DFT results

Compound	Symmetry	Case	Method	Angle between the c axis and the displacement of the defect H atom [°]
hexagonal lanthanum oxide	P-3m1	Si-H pair (Si_La–H_i), charge 0, Cs symmetry, local vibrational mode: the 5th highest of 7	r2SCAN	52